{"formula": "orthorhombic Sr2Ag4Al3", "sg": "Fmmm, no. 69", "xc": "r²SCAN", "unscreened free-carrier plasma energy ħω_p [eV]": 4.50, "lowest principal unscreened plasma frequency [eV]": 4.37, "lowest plasmon energy [eV]": 10.65, "negative of the ratio of the real to the imaginary part of the permittivity at 633 nm": 0.45, "percentage of solar radiation absorbed by an opaque slab [%]": 32, "T_lum (film thickness 10 nm) [%]": 28}
{"formula": "Ba2AlTe4", "sg": "P21/m", "xc": "r²SCAN+rVV10", "principal EFG component V_zz at the Al site [×10²¹ V/m²]": 1.93, "Al quadrupolar asymmetry parameter η_Q": 0.36, "absolute value of eQV_zz/h at the aluminum nucleus [MHz]": 6.84, "highest zero-field quadrupole resonance frequency of the Al nuclei [MHz]": 2.00}